First-principles data

At the r²SCAN with hybrid band edges level, the Nb₀.₇Ge₀.₃O₂.₃₅–4H-SiC interface (remark: a learned potential made the glass) shows a hole barrier of 2.45 eV.

At the r²SCAN with HSE06 band edges level, rhenium monosilicide in contact with alumina (remark: a learned potential made the glass; doubtful) shows a hole barrier of 4.30 eV.